Computed values

* ZrNbB4 [P6/mmm]: LDA volume 9.3 Å³/atom